With LC-ωPBE-D3(BJ)/SMD//B3LYP-D4, we obtain for the aqueous cleavage of the Si-H bond of Si(OSiH3)(SiH3)(OH)-H (a cluster model of silicon with oxygen) by water (3 additional explicit water molecules, pure water, associative mechanism) (remark: this method missed its lab check) an activation free energy at 25 °C (largest rise from the reactants or any earlier minimum) of 94.0 kJ mol⁻¹ and a log10 of the Eyring rate constant per bond (s⁻¹) in pure water at 25 °C of -3.7.